First-principles data

crystal  space group  case  functional  remark  result
Ti  P6_3/mmc  vacancy-trapped carbon, vacancies in thermal equilibrium, CH4 and H2 partial pressures of 1 bar each, neglecting compound formation  r²SCAN+rVV10 on rescaled r²SCAN geometries  not checked against measurements; a site further from the vacancy may bind it more  log10 of the equilibrium concentration of dissolved C in atoms per host atom at 100 °C -12.0; log10 of the equilibrium concentration of dissolved C in atoms per host atom at 400 °C -4.0
Cu  Fm-3m  vacancy-trapped carbon, vacancies in thermal equilibrium, CH4 and H2 partial pressures of 1 bar each, neglecting compound formation  DFT (r2SCAN)  not checked against measurements  log10 of the equilibrium concentration of dissolved C in atoms per host atom at 100 °C -54.9; log10 of the equilibrium concentration of dissolved C in atoms per host atom at 400 °C -27.6; log10 of the equilibrium concentration of dissolved C in atoms per host atom at 800 °C -14.7
Mo  Im-3m  C at an interstitial site, CH4/H2 atmosphere at 1 bar per gas, in the absence of compound formation  DFT (r2SCAN)  this method missed its lab check on heats of solution  log10 of the equilibrium concentration of dissolved C in atoms per host atom at 100 °C -26.4; log10 of the equilibrium concentration of dissolved C in atoms per host atom at 400 °C -12.1; log10 of the equilibrium concentration of dissolved C in atoms per host atom at 800 °C -5.3
Ni3Al  Pm-3m  interstitial C, under 1 bar each of CH4 and H2, if no compound forms  r²SCAN+rVV10 on rescaled r²SCAN geometries  not checked against measurements; run without spin, though r2SCAN would give the crystal moments; beyond the dilute limit, so only a formal value  log10 of the equilibrium concentration of dissolved C in atoms per host atom at 100 °C -1.9; log10 of the equilibrium concentration of dissolved C in atoms per host atom at 400 °C 0.9; log10 of the equilibrium concentration of dissolved C in atoms per host atom at 800 °C 2.4